{"formula": "Cs2HgGeSe4", "sg": "I-4", "xc": "HLE17", "hole conductivity effective mass (directional harmonic mean) [m₀]": 1.677}
{"formula": "La2TiInO6", "sg": "R-3", "xc": "MS-PBEl", "hole conductivity effective mass (directional harmonic mean) [m₀]": 5.513, "maximum spin magnetic moment on a single atom [μ_B]": 0.790}
{"formula": "CsKSe", "sg": "P4_2/mmc", "xc": "r2SCAN meta-GGA", "hole conductivity effective mass (directional harmonic mean) [m₀]": 1.980, "Hill shear modulus [GPa]": 4.49, "isotropic Young's modulus in the Voigt–Reuss–Hill (VRH) scheme [GPa]": 12.25, "elastic tensor component C11 [GPa]": 22.33, "elastic tensor component C12 [GPa]": 12.95}
{"formula": "Y2BiSbSe6", "sg": "Pm", "xc": "DFT-LDA", "remark": "doubtful", "hole conductivity effective mass (directional harmonic mean) [m₀]": 0.918}
{"formula": "Ca3PbS4", "sg": "P4/mmm", "xc": "DFT-LDA", "hole conductivity effective mass (directional harmonic mean) [m₀]": 0.137, "Hill shear modulus [GPa]": 41.03, "isotropic Young's modulus in the Voigt–Reuss–Hill (VRH) scheme [GPa]": 102.0, "νH": 0.243, "polycrystalline longitudinal sound velocity [km s⁻¹]": 5.383}
{"formula": "Ca2Bi2O7", "sg": "P-1", "xc": "r2SCAN meta-GGA", "remark": "doubtful", "hole conductivity effective mass (directional harmonic mean) [m₀]": 3.246}
{"formula": "TiSi3C4", "sg": "P3m1", "xc": "GFN1-xTB (tight binding)", "hole conductivity effective mass (directional harmonic mean) [m₀]": 1.247, "Hill shear modulus [GPa]": 91.34, "isotropic Young's modulus in the Voigt–Reuss–Hill (VRH) scheme [GPa]": 236.1, "elastic tensor component C11 [GPa]": 359.2, "elastic tensor component C12 [GPa]": 130.8}
{"formula": "MgZr2O5", "sg": "Cmcm", "xc": "mBEEF", "remark": "doubtful", "hole conductivity effective mass (directional harmonic mean) [m₀]": 1.296}
{"formula": "CaIn2PbCl6", "sg": "R3", "xc": "HLE17", "hole conductivity effective mass (directional harmonic mean) [m₀]": 3.905}
{"formula": "Zr2Ni2GaSb", "sg": "I-42d", "xc": "LDA+U", "remark": "doubtful: the gap is so narrow that the bands may be inverted", "hole conductivity effective mass (directional harmonic mean) [m₀]": 0.476}
{"formula": "Ba3SrAsSbBr2", "sg": "Pm", "xc": "DFT (PBEsol)", "remark": "doubtful", "hole conductivity effective mass (directional harmonic mean) [m₀]": 0.563}
{"formula": "ScZrTaO6", "sg": "P4_2nm", "xc": "DFT (PBEsol)", "hole conductivity effective mass (directional harmonic mean) [m₀]": 2.048, "Hill shear modulus [GPa]": 96.38, "isotropic Young's modulus in the Voigt–Reuss–Hill (VRH) scheme [GPa]": 250.7, "elastic tensor component C11 [GPa]": 260.7, "elastic tensor component C12 [GPa]": 183.2}
{"formula": "Na2SrSiO4", "sg": "I-42m", "xc": "r2SCAN meta-GGA", "hole conductivity effective mass (directional harmonic mean) [m₀]": 3.860}
{"formula": "LaYBi2O4Se2", "sg": "Amm2", "xc": "r2SCAN meta-GGA", "hole conductivity effective mass (directional harmonic mean) [m₀]": 0.827, "ω_max(Γ) of the simulation cell [cm^-1]": 541.3, "mixing energy relative to LaBiO2Se and YBiO2Se in the I4mm structure [meV per atom]": 3.134}
{"formula": "GaAlS3", "sg": "Cmc2_1", "xc": "HSE06+D3(BJ)", "hole conductivity effective mass (directional harmonic mean) [m₀]": 0.772, "Hill shear modulus [GPa]": 30.23, "isotropic Young's modulus in the Voigt–Reuss–Hill (VRH) scheme [GPa]": 76.21, "νH": 0.261}
{"formula": "ZnInAlSe4", "sg": "I-4", "xc": "DFT (PBEsol)", "hole conductivity effective mass (directional harmonic mean) [m₀]": 0.296, "Hill shear modulus [GPa]": 21.24, "isotropic Young's modulus in the Voigt–Reuss–Hill (VRH) scheme [GPa]": 53.58, "elastic tensor component C11 [GPa]": 54.91, "elastic tensor component C12 [GPa]": 25.24, "elastic tensor component C13 [GPa]": 30.71}
{"formula": "CaCu2Se2", "sg": "P-3m1", "xc": "DFT-LDA", "hole conductivity effective mass (directional harmonic mean) [m₀]": 0.229}
{"formula": "LiPbIrH6", "sg": "F-43m", "xc": "r2SCAN meta-GGA", "remark": "doubtful", "hole conductivity effective mass (directional harmonic mean) [m₀]": 1.943}
{"formula": "RbCdIrBr6", "sg": "P312", "xc": "DFT-LDA", "remark": "doubtful", "hole conductivity effective mass (directional harmonic mean) [m₀]": 2.020}
{"formula": "ZnGe3O4", "sg": "Pmm2", "xc": "MS-PBEl", "hole conductivity effective mass (directional harmonic mean) [m₀]": 0.675}
{"formula": "Mg2ZnCd3O6", "sg": "P1", "xc": "DFT (PBEsol)", "hole conductivity effective mass (directional harmonic mean) [m₀]": 0.517, "Hill shear modulus [GPa]": 27.76, "isotropic Young's modulus in the Voigt–Reuss–Hill (VRH) scheme [GPa]": 77.04, "ω_max(Γ) of the simulation cell [cm^-1]": 547.8, "mixing energy relative to MgZn2O3 and MgCd2O3 in the Cc structure [meV per atom]": 9.509, "νH": 0.388}
{"formula": "MgCd2Zn3Te6", "sg": "Cm", "xc": "r2SCAN meta-GGA", "hole conductivity effective mass (directional harmonic mean) [m₀]": 0.270}
{"formula": "LiAl2TaO6", "sg": "Pnnm", "xc": "r2SCAN meta-GGA", "hole conductivity effective mass (directional harmonic mean) [m₀]": 1.671}
{"formula": "Na2BaSrAs2", "sg": "P-4m2", "xc": "N12", "hole conductivity effective mass (directional harmonic mean) [m₀]": 1.134, "Hill shear modulus [GPa]": 12.57, "isotropic Young's modulus in the Voigt–Reuss–Hill (VRH) scheme [GPa]": 32.84, "elastic tensor component C11 [GPa]": 44.90, "elastic tensor component C12 [GPa]": 24.11}
{"formula": "Be2Cd2SeS3", "sg": "Pm", "xc": "DFT (PBEsol)", "remark": "doubtful", "hole conductivity effective mass (directional harmonic mean) [m₀]": 0.480}
{"formula": "In3AlSb2As2", "sg": "Pmm2", "xc": "r2SCAN meta-GGA", "remark": "doubtful: the gap is so narrow that the bands may be inverted", "hole conductivity effective mass (directional harmonic mean) [m₀]": 0.062}
{"formula": "MgZnO2", "sg": "R3m", "case": "(0001)-plane biaxial strain: -1%", "xc": "DFT-LDA", "remark": "doubtful", "hole conductivity effective mass (directional harmonic mean) [m₀]": 0.754}
{"formula": "Li2MgSnS4", "sg": "P2/m", "xc": "r2SCAN+SOC", "remark": "doubtful", "hole conductivity effective mass (directional harmonic mean) [m₀]": 0.817}
{"formula": "Pb2Ge2SeSTe2", "sg": "Pm", "xc": "r2SCAN meta-GGA", "remark": "doubtful", "hole conductivity effective mass (directional harmonic mean) [m₀]": 0.370}
{"formula": "Ca2P2O7", "sg": "C2/m", "xc": "DFT (PBEsol)", "hole conductivity effective mass (directional harmonic mean) [m₀]": 2.479, "Hill shear modulus [GPa]": 45.09, "isotropic Young's modulus in the Voigt–Reuss–Hill (VRH) scheme [GPa]": 117.0, "νH": 0.297, "polycrystalline longitudinal sound velocity [km s⁻¹]": 7.268}
{"formula": "ZnTl2SiP4", "sg": "I-42m", "xc": "WC", "hole conductivity effective mass (directional harmonic mean) [m₀]": 0.100, "Hill shear modulus [GPa]": 34.04, "isotropic Young's modulus in the Voigt–Reuss–Hill (VRH) scheme [GPa]": 87.24, "elastic tensor component C11 [GPa]": 96.86, "elastic tensor component C12 [GPa]": 49.51}
{"formula": "NbSbO5", "sg": "P4/n", "xc": "DFT (PBEsol)", "hole conductivity effective mass (directional harmonic mean) [m₀]": 3.367, "Hill shear modulus [GPa]": 38.30, "isotropic Young's modulus in the Voigt–Reuss–Hill (VRH) scheme [GPa]": 91.54, "elastic tensor component C11 [GPa]": 94.40, "elastic tensor component C12 [GPa]": 8.55}